DFT results

r²SCAN+rVV10 gives C18H18O2S2 [P21/c, no. 14] an electron mass (along b) of 2.3 m_e, an electron mass (along [10−1]) of 14 m_e and an electron mass (along [101]) of 27 m_e. r²SCAN+U gives Ba2NiO6H6 [P21/c, no. 14] an electron mass (along b) of 4.0 m_e and an electron mass (along a) of 4.7 m_e. r²SCAN gives AlTeO3F [P21/c, no. 14] an electron mass (at 14° from [10−1]) of 1.2 m_e, an electron mass (at 32° from [101]) of 2.7 m_e and an electron mass (along b) of 2.8 m_e. r²SCAN gives arsenopyrite-type RhP2 an electron mass (at 5° from a) of 1.1 m_e, an electron mass (along b) of 2.3 m_e and an electron mass (at 5° from the normal to the ab plane) of 2.9 m_e. r²SCAN+rVV10 gives PtN2S2 [C2/m, no. 12] an electron mass (along a) of 0.46 m_e, an electron mass (along b) of 0.59 m_e and an electron mass (normal to the ab plane) of 8.2 m_e. r²SCAN gives RbV2O13I3 [Ima2, no. 46] an electron mass (along a) of 3.1 m_e, an electron mass (along b) of 6.0 m_e and an electron mass (along c) of 9.8 m_e. r²SCAN+rVV10 gives SnF2 [P-3m1, no. 164] an electron mass (in the ab plane) of 0.87 m_e and an electron mass (along c) of 0.65 m_e. r²SCAN predicts that KIrP2O8 [C2/m, no. 12] has an electron mass (along a) of 1.8 m_e and an electron mass (along b) of 4.3 m_e. r²SCAN predicts that PuCeSrN3 [P21/m, no. 11] has an electron mass (along b) of 6.2 m_e, an electron mass (at 2° from the normal to the bc plane) of 10 m_e and an electron mass (at 2° from c) of 32 m_e. r²SCAN+rVV10 gives Rb5H3Cl2 [C2/m, no. 12] an electron mass (at 16° from a) of 0.50 m_e, an electron mass (along b) of 0.56 m_e and an electron mass (at 16° from the normal to the ab plane) of 2.6 m_e. r²SCAN predicts that TiP4O12 [C2/c, no. 15] has an electron mass (along c) of 1.8 m_e. r²SCAN gives LaFeN2 [P3121] an electron mass (in the ab plane) of 2.3 m_e and an electron mass (along c) of 6.5 m_e.